With AM05, we obtain for the Sc-Au-Cu compound Sc₂AuCu (Fm3̄m) a DOS near EF (about ±0.2 eV) of 0.724 states/eV per atom and a mean magnitude of the group velocity on the Fermi surface of 4.006 10⁵ m/s. With MGGAC, we obtain for the Ta-Co-Al compound TaCo₂Al (P4/mmm) a DOS near EF (about ±0.2 eV) of 0.635 states/eV per atom and a mean magnitude of the group velocity on the Fermi surface of 4.212 10⁵ m/s. Calculations on AuAgAl2 (P4/mmm) with hybrid DFT (HSE06) yield a DOS near EF (about ±0.2 eV) of 0.238 states/eV per atom. With vdW-DF3-opt1, we obtain for the Mg-Sc-Cu-Zn compound MgScCuZn (F4̄3m) a DOS near EF (about ±0.2 eV) of 0.533 states/eV per atom and a mean magnitude of the group velocity on the Fermi surface of 5.287 10⁵ m/s. Calculations on Cu2HgGeSe2Te2 (Fmm2) (+1.6% biaxial strain in the (010) plane) with DFT-LDA yield a DOS near EF (about ±0.2 eV) of 0.128 states/eV per atom, an E(ε) − E(0) of 4.279 meV/atom and an average in-plane normal stress (+ tensile, − compressive) of 1.670 GPa. Calculations on Nb6TaAl (Cmmm) with DFT (PBEsol) yield a DOS near EF (about ±0.2 eV) of 1.043 states/eV per atom, a polycrystalline shear modulus in the Voigt-Reuss-Hill approximation of 53.27 GPa, an E_Hill of 145.2 GPa, a polycrystalline Poisson's ratio ν (Hill average) of 0.363, a vL (polycrystal) of 5.197 km/s and a polycrystalline shear wave velocity of 2.407 km/s. Calculations on the La-Ga-Al compound LaGa₃Al (I4mm) with HISS yield a DOS near EF (about ±0.2 eV) of 0.270 states/eV per atom. Calculations on InGa3PSb3 (P3m1) (-1% uniaxial strain along [1-100]) with DFT (r2SCAN) yield a DOS near EF (about ±0.2 eV) of 0.064 states/eV per atom, an E(ε) − E(0) of 0.677 meV/atom and a uniaxial stress (tension positive) of -0.776 GPa. With r²SCAN+rVV10, we obtain for NiW3B4 (Cm) (+1.8% shear strain between [100] and [010]) a DOS near EF (about ±0.2 eV) of 0.342 states/eV per atom, an E(ε) − E(0) of 1.978 meV/atom and a shear stress σs of 3.549 GPa. With rVV10, we obtain for ZrSnS₂Te₂ (P3m1) a DOS near EF (about ±0.2 eV) of 0.281 states/eV per atom. Calculations on KAgPCl₆ (C2) with DFT (PBEsol) yield a DOS near EF (about ±0.2 eV) of 0.326 states/eV per atom. Calculations on the La-Cu-Al compound LaCu₂Al₃ (P6/mmm) with LDA+SOC yield a DOS near EF (about ±0.2 eV) of 0.319 states/eV per atom. With mBEEF, we obtain for the Ru-Rh-Pt compound RuRh₂Pt (I4̄m2) a DOS near EF (about ±0.2 eV) of 1.101 states/eV per atom and a mean magnitude of the group velocity on the Fermi surface of 4.732 10⁵ m/s. With OFR2, we obtain for Zr2AgGa (P4/mmm) a DOS near EF (about ±0.2 eV) of 0.864 states/eV per atom and a mean magnitude of the group velocity on the Fermi surface of 3.805 10⁵ m/s. Calculations on SrZn₂AlSi (strontium zinc aluminum silicide) (I4mm) with WC yield a DOS near EF (about ±0.2 eV) of 0.238 states/eV per atom. With HSE12s, we obtain for the Sr-Ca-Hg-Sn compound SrCaHg₂Sn₂ (P3m1) a DOS near EF (about ±0.2 eV) of 0.096 states/eV per atom, a polycrystalline shear modulus in the Voigt-Reuss-Hill approximation of 28.90 GPa, an E_Hill of 70.86 GPa, a C11 of 91.92 GPa, a C12 of 40.20 GPa and a C13 of 22.97 GPa.